Calculated properties

Compound, Space group, Case, experimental value, Functional, Remark, Formation energy [eV/atom]
FeRhPdGa, "F4̄3m, cubic", -, -, OFR2, -, -0.35
Gd₂CrO₆, "I4̄2m, tetragonal", -, -, r2SCAN meta-GGA, -, -2.92
Zr₄N₅, "C2/m, monoclinic", -, -, GGA-PBEsol, -, -1.75
CuS, P63mc, -, "CuS (hexagonal, P63/mmc): formation enthalpy -53 kJ/mol", GGA-PBEsol, -, -0.22
WCuNi6, P4/mmm, -, -, GGA-PBEsol, -, -0.09
Fe₂S₃N, "C2/m, monoclinic", C2/m order with 50% unlike pairs, -, GGA-PBEsol, -, -0.37
Mg₃La₂O₆, "R3m, rhombohedral", -, -, HSE06 hybrid DFT, -, -2.84
AlNb₂Mo, "P4/mmm, tetragonal", -, -, GGA-PBEsol, -, -0.15
Ta₄N₅, "I4/m, tetragonal", -, -, SOGGA, doubtful: it includes the strain energy of another functional's geometry, -1.27
PtMoSe₃Te, "Pm, monoclinic", -, -, SevenNet-0 (machine-learned potential), doubtful: it includes the strain energy of another functional's geometry, -0.37
Sc₄RhCo₃, "P4/mmm, tetragonal", -, -, HSE06 hybrid DFT, doubtful: it includes the strain energy of another functional's geometry, -0.47
Nb₂Cu₃, "P4/nmm, tetragonal", -, -, MS-PBEl, doubtful: it includes the strain energy of another functional's geometry, 0.05